DFT results

α-cristobalite SiO2(101) with 4.9 single silanols per nm², reaction O-WCl4* + ZnEt2 → O-WEtCl3* + ZnEtCl (ligand swap with a co-reactant; following O-H* + WCl5 → O-WCl4* + HCl; the grafted W is bonded to one O and one OH of the surface), 1.63 nm² cell by r2SCAN+rVV10 -> W-C distance at the transition state (a bond that the reaction forms) 2.57 Å, Zn-Cl distance at the transition state (a bond that the reaction forms) 3.47 Å, C-Zn distance at the transition state (a bond that the reaction breaks) 2.02 Å, W-Cl distance at the transition state (a bond that the reaction breaks) 2.36 Å, lower bound on the transition state's imaginary frequency 137 cm-1